Calculated properties

formula  system  theory  remark  oxygen-17 quadrupolar coupling C_Q [MHz]
amorphous InGaZnO4 of low density (5.53 g/cm³)  O atom (bonded to 3 In and 1 Zn; 3.99 Å from the defect) at interstitial H (charge -1; as a hydroxyl; nearest metals Ga at 2.4 Å, Zn at 2.5 Å, Zn at 2.5 Å, Zn at 2.9 Å and Ga at 3.1 Å)  HSE06 on r2SCAN geometries  such values missed their lab check; a learned potential made the glass; it may ionize in a larger cell; metals trap two of the electrons, and in HSE06 such forms are almost never as stable as charge +1; includes a lasting rearrangement of the glass  2.21